bilayer of WSSe (Se-W-S from the bottom) on MoSSe (Se-Mo-S from the bottom) in AbA BcB stacking, sites lettered from the bottom, anions in capitals, strained to a common lattice | r2SCAN+rVV10 (remark: not checked against measurements) | interlayer spacing between the facing atomic planes 3.213 Å | electrostatic potential step (vacuum above minus below) -1393.7 mV | interlayer shear mode of rigid layers 15.7 cm-1 | interlayer breathing mode of rigid layers 29.3 cm-1 | electron transfer from the lower layer to the upper -1.98 ×10¹² cm⁻²
a bilayer of α-In2Se3 (fourfold side down) in AbBcA BaAcB stacking, sites lettered from the bottom, anions in capitals | rev-vdW-DF2 (remark: not checked against measurements; rough, as the gap is nearly or fully closed; a layer's own planes slip at some shifts, so it may keep its form only by symmetry; sensitive to the choice of valence shells) | interlayer spacing between the facing atomic planes 2.979 Å
antiparallel stack of one upper HfSe2 layer and one lower GaSe layer with the AbbA BaC stacking pattern, sites lettered from the bottom, anions in capitals, strained to a common lattice | r2SCAN+rVV10 (remark: not checked against measurements) | interlayer spacing between the facing atomic planes 3.291 Å | electrostatic potential step (vacuum above minus below) -6.9 mV | interlayer shear mode of rigid layers 10.8 cm-1 | interlayer breathing mode of rigid layers 25.4 cm-1 | electron transfer from the lower layer to the upper 0.17 ×10¹² cm⁻²
an antiparallel bilayer of HfS2 in AbC AcB stacking, at -4% biaxial strain, sites lettered from the bottom, anions in capitals | r2SCAN+rVV10 (remark: not checked against measurements) | interlayer spacing between the facing atomic planes 3.080 Å | electrostatic potential step (vacuum above minus below) 63.9 mV | interlayer shear mode of rigid layers 13.3 cm-1 | interlayer breathing mode of rigid layers 31.1 cm-1 | mean electrostatic potential at the upper layer's atoms minus the lower's 53.7 mV | electron transfer from the lower layer to the upper -1.51 ×10¹² cm⁻²
bilayer of α-In2Se3-type In2S3 (fourfold side down) on α-In2Se3-type In2S3 (fourfold side up) in AcBbA BaAcB stacking, sites lettered from the bottom, anions in capitals | rev-vdW-DF2 (remark: not checked against measurements; a layer's own planes slip at some shifts, so it may keep its form only by symmetry; sensitive to the choice of valence shells) | interlayer spacing between the facing atomic planes 3.004 Å
2L PtS2 with antiparallel AbC-AcB stacking order, under a vertical pressure of 2 GPa, sites lettered from the bottom, anions in capitals | rev-vdW-DF2 (remark: not checked against measurements; sensitive to the choice of valence shells) | interlayer spacing between the facing atomic planes 2.579 Å
a parallel bilayer of GaS on H-MoTe2 in AbA BccB stacking, sites lettered from the bottom, anions in capitals, strained to a common lattice | LDA (remark: not checked against measurements) | interlayer spacing between the facing atomic planes 3.146 Å | electrostatic potential step (vacuum above minus below) -38.7 mV | interlayer shear mode of rigid layers 18.9 cm-1 | interlayer breathing mode of rigid layers 28.0 cm-1
antiparallel bilayer of WSe2 in AbA CbC stacking, sites lettered from the bottom, anions in capitals | r2SCAN+rVV10 | interlayer spacing between the facing atomic planes 3.381 Å | interlayer shear mode of rigid layers 9.7 cm-1 | interlayer breathing mode of rigid layers 22.7 cm-1
untwisted double-layer WS2 with staggered AbA BcB stacking order, under a vertical pressure of 0.5 GPa, sites lettered from the bottom, anions in capitals | r2SCAN+rVV10 (remark: not checked against measurements) | interlayer spacing between the facing atomic planes 3.071 Å | electrostatic potential step (vacuum above minus below) -61.1 mV | interlayer shear mode of rigid layers 18.1 cm-1 | interlayer breathing mode of rigid layers 31.9 cm-1 | splitting of the top two valence bands at K 69 meV | mean electrostatic potential at the upper layer's atoms minus the lower's -60.4 mV
a parallel bilayer of H-MoTe2 in AbA BcB stacking, sites lettered from the bottom, anions in capitals | LDA (remark: not checked against measurements) | interlayer spacing between the facing atomic planes 3.329 Å | electrostatic potential step (vacuum above minus below) -69.5 mV | interlayer shear mode of rigid layers 18.2 cm-1 | interlayer breathing mode of rigid layers 25.3 cm-1 | splitting of the top two valence bands at K 84 meV | mean electrostatic potential at the upper layer's atoms minus the lower's -64.5 mV
pair of identically oriented InSe monolayers stacked as AbbA BccB, under a vertical pressure of 4 GPa, sites lettered from the bottom, anions in capitals | rev-vdW-DF2 (remark: not checked against measurements; sensitive to the choice of valence shells) | interlayer spacing between the facing atomic planes 2.554 Å
AbA BaC-stacked antiparallel heterobilayer of ZrS2 on H-MoTe2, sites lettered from the bottom, anions in capitals, strained to a common lattice | rev-vdW-DF2 (remark: not checked against measurements; rough, as the gap is nearly or fully closed; sensitive to the choice of valence shells) | interlayer spacing between the facing atomic planes 3.219 Å
an antiparallel bilayer of SnS2 on GaS in AbbA BaC stacking, sites lettered from the bottom, anions in capitals, strained to a common lattice | rev-vdW-DF2 (remark: not checked against measurements; sensitive to the choice of valence shells) | interlayer spacing between the facing atomic planes 3.072 Å
parallel vdW bilayer with the lower MoS2 layer on AbA sites and the upper WS2 layer on BcB sites, sites lettered from the bottom, anions in capitals, strained to a common lattice | rev-vdW-DF2 (remark: not checked against measurements; sensitive to the choice of valence shells) | interlayer spacing between the facing atomic planes 3.040 Å
bilayer of MoSSe (S-Mo-Se from the bottom) on MoSSe (Se-Mo-S from the bottom) in AbA BaB stacking, sites lettered from the bottom, anions in capitals | LDA (remark: not checked against measurements) | interlayer spacing between the facing atomic planes 2.914 Å | interlayer shear mode of rigid layers 20.8 cm-1 | interlayer breathing mode of rigid layers 36.3 cm-1
a parallel bilayer of BN in Ab Bc stacking, under a vertical pressure of 4 GPa, sites lettered from the bottom, anions in capitals | optB86b-vdW (remark: not checked against measurements; sensitive to the choice of valence shells) | interlayer spacing between the facing atomic planes 3.022 Å
an antiparallel bilayer of GaSe in AbbA BaaB stacking, sites lettered from the bottom, anions in capitals | rev-vdW-DF2 (remark: not checked against measurements; sensitive to the choice of valence shells) | interlayer spacing between the facing atomic planes 3.246 Å
bilayer of α-In2Se3-type Ga2Se3 (fourfold side down) in AbBcA CaAbC stacking, sites lettered from the bottom, anions in capitals | r2SCAN+rVV10 | interlayer spacing between the facing atomic planes 3.291 Å | interlayer breathing mode of rigid layers 22.7 cm-1
MoSSe/MoSe2 bilayer (AbA BaB stacking, top layer ordered Se-Mo-S from the interface outward), sites lettered from the bottom, anions in capitals, strained to a common lattice | optB86b-vdW (remark: not checked against measurements; sensitive to the choice of valence shells) | interlayer spacing between the facing atomic planes 3.188 Å
an antiparallel bilayer of CdBr2 on InSe in AbbA BaC stacking, sites lettered from the bottom, anions in capitals, strained to a common lattice | rev-vdW-DF2 (remark: not checked against measurements; sensitive to the choice of valence shells) | interlayer spacing between the facing atomic planes 3.134 Å
untwisted double-layer MoS2 with staggered AbA BcB stacking order, at -1% biaxial strain, sites lettered from the bottom, anions in capitals | rev-vdW-DF2 (remark: not checked against measurements; sensitive to the choice of valence shells) | interlayer spacing between the facing atomic planes 3.038 Å
2L SnSe2 with antiparallel AbC-AcB stacking order, under a vertical pressure of 2 GPa, sites lettered from the bottom, anions in capitals | LDA (remark: not checked against measurements) | interlayer spacing between the facing atomic planes 2.496 Å | electrostatic potential step (vacuum above minus below) 53.1 mV | interlayer shear mode of rigid layers 27.6 cm-1 | interlayer breathing mode of rigid layers 43.3 cm-1 | mean electrostatic potential at the upper layer's atoms minus the lower's 61.0 mV
2L HfSe2 with antiparallel AbC-AcB stacking order, at -4% biaxial strain, sites lettered from the bottom, anions in capitals | optB86b-vdW (remark: not checked against measurements; rough, as the gap is nearly or fully closed; sensitive to the choice of valence shells) | interlayer spacing between the facing atomic planes 3.107 Å